{"formula": "dehydrated a-SiO2 (1.4 free OH nm⁻², strained and exposed Si)", "case": "(dimethylamino)trimethylsilane adsorbed, 1.45 nm² of surface per supercell", "xc": "r2SCAN+rVV10", "remark": "not checked against measurements; one patch of a glass that a learned potential made; the slab has a lower form", "non-dissociative adsorption energy (negative if bound) [eV]": -1.86}